Formula, Case, Method, Remark, Number of contacts per unit area between film Al and electrode Si atoms [per nm²], "Minimum d(Al–Si) across the interface (film Al, electrode Si) [angstrom]", Average Al(film)–Si(electrode) bond length [angstrom], Number of contacts per unit area between film Al and electrode Co atoms [per nm²], "Minimum d(Al–Co) across the interface (film Al, electrode Co) [angstrom]", Average Al(film)–Co(electrode) bond length [angstrom]
shorted thin-film capacitor of wurtzite-structured Al0.86B0.14N(0001) with Si-terminated CoSi2(111) as top and bottom electrodes, "8 cation planes thick, ordered alloy with zigzag chains of the rarer cation, fluorite-type CoSi2 strained to fit the film, abrupt single-domain model, at the interface that the polarization points toward", r2SCAN+rVV10, not checked against measurements; the electrode is strained by up to 7.1%; an electrode reconstructed, 5.4, 2.43, 2.46, 5.4, 2.66, 2.71